Calculations on the reactant complex of the gas-phase ligand exchange Ta((CH3)3CN)(N(CH3)2)3 + SiH2Cl2 → TaH((CH3)3CN)(N(CH3)2)2 + SiHCl2N(CH3)2 (multiplicity = 1) with ωB97M-V//ωB97X-D3(BJ) (remark: not checked against measurements) yield an enthalpy at 298 K relative to the separated reactants of -40.0 kJ/mol.